Calculated properties

Compound & Symmetry & Method & Mean free path of electrons at 300 K in r2SCAN [nm] \\
\hline
Sc2Mg3Cd3 & P-4m2 & phonons alone in r2SCAN, at 300 K & 13.6 \\
PtPdSrH3 & No. 107 & phonons alone in r2SCAN, at 300 K & 5.7 \\